lone Ru atom on unsupported monolayer 1H-MoS2 with one S vacancy on the upper face, under 6% in-plane biaxial tension, initial adsorption site, atom arriving from below; r2SCAN+rVV10 (remark: this method missed its lab check); z − z_mid, with z_mid the mid-plane of the sheet -1.09 Å